rhombohedral Mg2Pt3Si (space group #166); PET-OMat-S (machine-learned potential); atomic volume: 16.3 Å³/atom